r2SCAN-D4//ωB97X-D3(BJ) gives the gas-phase insertion Pt(MeCp)(CH3)3 + GeH2 → Pt(GeH2CH3)(MeCp)(CH3)2 (remark: the same calculation in ωB97M-V missed its lab check on transition metals' reaction enthalpies) a ΔrH(298 K) of -274.7 kJ/mol.

r2SCAN ΔSCF on r2SCAN+rVV10 geometries predicts that a surface O atom (bonded to H and Zn, and to Ga of the adsorbate; 0.4 Å above the adsorbate-free surface's top heavy atom) beside the adsorbed product of the step O-H* + O-GaMe2* → (O)2GaMe* + CH4 (earlier: GaMe3 binds at O-H and loses Me as CH4) on hydroxylated wurtzite ZnO(0001), with 5.6 bridging OH per nm² (coverage 0.92 per nm²) (remark: its lab check passed, but had no case like this; the slab has an unscreened polarization field; the product may have lower forms) has a final-state contribution to the O 1s core-level shift relative to the substrate peak of 1.05 eV.

PBEsol on HSE06 geometries predicts that a Ca substitutional on Al neighboring a C substitutional on O (Ca_Al–C_O) in alpha-aluminum(III) oxide (charge -1, spin 1, about C1 symmetry, nucleus: Al with 5 O at 1.87 to 2.03 Å and 1 C at 1.91 Å, 1.91 Å from the atom with the most spin) has a quadrupole coupling constant CQ(²⁷Al) of -13.1 MHz and an integrated spin magnetization in the atom's Voronoi volume of 0.012 electrons.

DFT-PBEsol gives the band of the bend of OH bonded to two Hf (the higher in wavenumber of 2 such; 2 modes per cell) at the reacting site before the step O-H* + ZrCl4 → O-ZrCl3* + HCl on hydroxylated monoclinic HfO2(-111), with 2.3 terminal OH and 2.3 bridging OH per nm² (1.3 nm² cell) (remark: not checked against measurements) a per-cell infrared absorption intensity for light polarized normal to the surface of 0.7 km/mol.